Calculated properties

When La2AsTe in P4/mmm is calculated with HSE06, the density of states within about 0.2 eV of the Fermi level is 0.300 states/eV per atom, the mean Fermi velocity is 8.412 10⁵ m/s, the shear modulus (Hill average) is 37.12 GPa, the Young's modulus (Hill average) is 93.77 GPa, the elastic constant C11 is 114.0 GPa and the elastic constant C12 is 65.65 GPa.
When Zr3O4 in I4/mmm is calculated with HISS, the density of states within about 0.2 eV of the Fermi level is 0.169 states/eV per atom.